Simulation summary

Calculations on Fe1 Mn1 Se2 [No. 115] (+1.5% strain applied along the [001] axis) with r2SCAN+D3(BJ) yield an average strain perpendicular to the loading direction of -0.135 %.
Calculations on Al1 C1 Ti1 W1 [No. 187] (-0.5% strain applied along the [1-100] axis) with r2SCAN yield an average strain perpendicular to the loading direction of 0.121 %.
Calculations on B11 TiAg (-0.8% strain applied along the [110] axis) with r2SCAN yield an average strain perpendicular to the loading direction of 0.319 %.
Calculations on hexagonal C40 titanium disilicide (+1.5% strain applied along the [1-100] axis) with r2SCAN yield an average strain perpendicular to the loading direction of -0.169 %.
With r2SCAN, we obtain for Au2 Ba1 Mg2 [No. 139] (+1.5% strain applied along the [001] axis) an average strain perpendicular to the loading direction of -0.482 %.
Calculations on Mo1 Ta2 W4 [No. 166] (-1.2% strain applied along the [0001] axis) with r2SCAN yield an average strain perpendicular to the loading direction of 0.405 %.
Calculations on Al4 Co5 Ni1 Ti2 [No. 139] (+1% strain applied along the [001] axis) with r2SCAN yield an average strain perpendicular to the loading direction of -0.383 %.
With r2SCAN, we obtain for Mo2 Ni2 W1 [No. 107] (-2.4% strain applied along the [001] axis) an average strain perpendicular to the loading direction of 0.678 %.
With PBEsol, we obtain for Mg1 Mn1 Si1 [No. 129] (+1.2% strain applied along the [001] axis) an average strain perpendicular to the loading direction of -0.263 %.
With r2SCAN+rVV10, we obtain for As4 Se7 Sn1 [No. 164] (+1.2% strain applied along the [11-20] axis) an average strain perpendicular to the loading direction of -0.386 %.
Calculations on Co4 P1 Si3 Y2 [No. 99] (+1% strain applied along the [110] axis) with r2SCAN yield an average strain perpendicular to the loading direction of -0.244 %.
With r2SCAN, we obtain for zircon-type lutetium orthovanadate (+1% strain applied along the [110] axis) an average strain perpendicular to the loading direction of -0.389 %.
With r2SCAN+rVV10, we obtain for Nb1 S5 Se1 Sn2 [No. 156] (-1.5% strain applied along the [11-20] axis) an average strain perpendicular to the loading direction of 0.381 %.
With r2SCAN, we obtain for N8 Sc3 Ti5 [No. 166] (+1% strain applied along the [1-100] axis) an average strain perpendicular to the loading direction of -0.207 %.
With r2SCAN, we obtain for Se8 Sn1 Tl4 [No. 160] (-1.5% strain applied along the [0001] axis) an average strain perpendicular to the loading direction of 0.449 %.
With r2SCAN+D3(BJ), we obtain for Pt2 S2 Se4 Ta1 [No. 156] (+2% strain applied along the [11-20] axis) an average strain perpendicular to the loading direction of -0.782 %.